Simulation summary

Compound & Space group & Method & Remark & Result \\
\hline
NaTl2NpBr6 & P21/c & r2SCAN+U & - & energy above the convex hull 24 meV atom⁻¹; theoretical density 5.52 g/cm^3 \\
potassium protactinium tungsten oxide (K$_{2}$PaWO$_{6}$) & Fm-3m & r2SCAN & - & ⟨V$_{Bader}$⟩(K) 17.0 Å3; ⟨V$_{Bader}$⟩(Pa) 15.8 Å3; ⟨V$_{Bader}$⟩(W) 9.4 Å3; ⟨V$_{Bader}$⟩(O) 14.0 Å3 \\
Sc-Zr-Ni-Ru compound ScZrNiRu & F-43m & r2SCAN & - & lightness (L*) 73; color coordinate a* 1; CIELAB b* 3; chroma (C*$_{ab}$) 3 \\
AlPSe$_{2}$S$_{2}$ & P1 & r2SCAN+rVV10 & - & formation energy per atom -0.57 eV/atom \\
Ti4AlCN2 & P63/mmc & r2SCAN & - & nitrogen 2p occupation number per atom 4.1; occupied N 2p band center relative to the Fermi level -5.26 eV \\
Y-Pd-Pt compound YPd$_{3}$Pt$_{2}$ & R-3m & r2SCAN & - & interband ε$_{2}$ at 0.5 eV 100; interband ε$_{2}$ at 0.75 eV 54; interband ε$_{2}$ at 1 eV 39; interband ε$_{2}$ at 1.25 eV 31; interband ε$_{2}$ at 1.5 eV 23; interband ε$_{2}$ at 2 eV 13 \\
Li-Mg-Pd-Sn compound Li$_{2}$MgPd$_{2}$Sn$_{2}$ & R-3m & r2SCAN & - & formation energy per atom -0.60 eV/atom \\
C$_{16}$H$_{14}$N$_{2}$O$_{2}$ & P-1 & r2SCAN+rVV10 & - & average net Bader charge per C atom 0.19 e; average net Bader charge per H atom 0.14 e; average net Bader charge per O atom -1.21 e; average net Bader charge per N atom -1.23 e \\
Sr$_{5}$As$_{3}$H & P6$_{3}$/mcm & r2SCAN+rVV10 & - & arsenic 4s occupation number per atom 1.8; occupied As 4s band center relative to the valence band maximum -9.94 eV; arsenic 4p occupation number per atom 4.9; occupied As 4p band center relative to the valence band maximum -1.88 eV; hydrogen 1s occupation number per atom 1.6; occupied H 1s band center relative to the valence band maximum -3.97 eV \\
Ca-Pt-Sn compound Ca$_{8}$PtSn$_{2}$ & C2/m & r2SCAN & - & volume-normalized absorption cross section of a small nanosphere in water (400–700 nm) 23 μm²/μm³; volume-normalized absorption cross section of a small nanosphere in water (700–1350 nm) 6.9 μm²/μm³ \\
thallium lead indium chloride (Tl$_{2}$PbIn$_{2}$Cl$_{6}$) & C2/m & r2SCAN+rVV10 & - & average net Bader charge per Tl atom 0.74 e; average net Bader charge per Pb atom 1.32 e; average net Bader charge per In atom 0.77 e; average net Bader charge per Cl atom -0.72 e \\
ErFe4Al9Si6 & P42/nmc & r2SCAN & - & interband ε$_{2}$ at 0.5 eV 19; interband ε$_{2}$ at 0.75 eV 25; interband ε$_{2}$ at 1 eV 29; interband ε$_{2}$ at 1.25 eV 25; interband ε$_{2}$ at 1.5 eV 24; interband ε$_{2}$ at 2 eV 29 \\
PoO(OH)$_{2}$ & P2$_{1}$2$_{1}$2$_{1}$ & r2SCAN+rVV10 & - & energy above the convex hull 16 meV atom⁻¹; E$_{coh}$ 3.71 eV/atom; theoretical density 6.79 g/cm^3; heat of formation with spin-orbit effects included -0.990 eV/atom \\
potassium silver zinc chloride (KAg$_{2}$Zn$_{2}$Cl$_{7}$) & R32 & r2SCAN+rVV10 & - & potassium 3p occupation number per atom 6.0; occupied K 3p band center relative to the valence band maximum -11.83 eV; silver 4d occupation number per atom 9.9; occupied Ag 4d band center relative to the valence band maximum -1.48 eV; zinc 3d occupation number per atom 10; occupied Zn 3d band center relative to the valence band maximum -5.49 eV \\
strontium platinum silicide (Sr$_{3}$Pt$_{7}$Si$_{2}$) & R-3m & r2SCAN & - & platinum 5d occupation number per atom 9.1; occupied Pt 5d band center relative to the Fermi level -3.70 eV; silicon 3p occupation number per atom 2.9; occupied Si 3p band center relative to the Fermi level -5.12 eV \\
potassium calcium nickel fluoride (K$_{2}$CaNiF$_{6}$) & Fm-3m & r2SCAN+U & - & VB1–VB2 splitting in the spin channel of the VBM 0.00 eV \\
ordered Mg$_{0.5}$Zn$_{0.5}$Al$_{3}$ & Amm2 & r2SCAN & - & reflectance at 450 nm 88 %; reflectance at 550 nm 86 %; reflectance at 633 nm 83 %; reflectance at 650 nm 83 % \\
C$_{8}$H$_{6}$Cl$_{2}$CuN$_{2}$ & C2/m & r2SCAN+rVV10 & - & modulus of the nitrogen nuclear quadrupole coupling e²Qq/h 2.99 MHz; max. NQR freq. (N) 2.53 MHz \\
Hf-Ag-In compound HfAgIn$_{2}$ & P4/mmm & r2SCAN & - & reflectance at 450 nm 57 %; reflectance at 550 nm 56 %; reflectance at 633 nm 58 %; reflectance at 650 nm 58 % \\
CaYSi3 & Cmcm & r2SCAN & - & smallest silicon–silicon separation d$_{min}$ 2.29 Å; Ca–Si nearest-neighbor distance 2.99 Å; Y–Si nearest-neighbor distance 3.09 Å \\
ZnIn6Ga & Amm2 & r2SCAN & - & Zn–Ga nearest-neighbor distance 2.84 Å; smallest indium–indium separation d$_{min}$ 3.07 Å; In–Ga nearest-neighbor distance 3.10 Å; Zn–In nearest-neighbor distance 3.14 Å \\
CsBr3 & Pnma & r2SCAN+rVV10 & - & electron DOS effective mass 10 m₀; effective density of states in the conduction band at 300 K 8.1e+20 per cm³; energy separation to the next conduction band 0.00 eV; effective mass (holes) 3.2 m₀; m$_{dh}$* 6.1 m₀; effective density of states for holes at T = 300 K 3.8e+20 per cm³ \\
lithium bismuth indium selenide (Li$_{2}$BiInSe$_{4}$) & P2/m & HSE06 & - & calculated energy gap 1.11 eV \\
La-Pt-Al compound LaPtAl$_{3}$ & I4mm & r2SCAN & metallic, and in good metals electrons carry most of the heat & κ$_{e}$ (Wiedemann–Franz, 300 K) 28 W/m-K; Pugh's ductility index (B/G) 1.99; v$_{l}$ 4.92 km/s; transverse sound velocity 2.70 km/s; average sound velocity 3.01 km/s; Debye temperature (Θ$_{D}$) 328 K; κ$_{L}$,min 0.77 W/m-K \\
copper gallium fluoride (Cu$_{3}$GaF$_{8}$) & P2$_{1}$ & r2SCAN+U & - & ⟨V$_{Bader}$⟩(Cu) 10.4 Å3; ⟨V$_{Bader}$⟩(Ga) 6.5 Å3; ⟨V$_{Bader}$⟩(F) 13.3 Å3 \\
Rh-Au-Zn compound RhAu$_{3}$Zn$_{4}$ & P4/mmm & r2SCAN & - & reflectance at 450 nm 57 %; reflectance at 550 nm 71 %; reflectance at 633 nm 75 %; reflectance at 650 nm 76 % \\
ZnNi$_{3}$B$_{4}$O$_{10}$ & P1 & HSE06 & - & calculated direct band gap 5.34 eV \\
Mg-Pt-Ga-Al compound Mg$_{4}$Pt$_{2}$GaAl & P-6m2 & r2SCAN & - & N(E$_{F}$) including spin-orbit coupling 0.25 per eV per atom \\
Sc2IrGe2 & P4/mbm & r2SCAN & - & N(E$_{F}$) including spin-orbit coupling 0.54 per eV per atom \\
MgHf4Zn & P4/mmm & r2SCAN & - & N(E$_{F}$) including spin-orbit coupling 0.73 per eV per atom; binding energy per atom relative to free atoms (SOC included) 4.63 eV/atom \\
SrLaCuAlO5 & Pbcm & r2SCAN+U & - & ⟨V$_{Bader}$⟩(Sr) 16.6 Å3; ⟨V$_{Bader}$⟩(La) 17.8 Å3; ⟨V$_{Bader}$⟩(Cu) 9.8 Å3; ⟨V$_{Bader}$⟩(Al) 3.5 Å3; ⟨V$_{Bader}$⟩(O) 14.4 Å3 \\
Sc-Zn-Al compound ScZn$_{17}$Al & R3m & r2SCAN & - & interband ε$_{2}$ averaged over 800–2500 nm 77 \\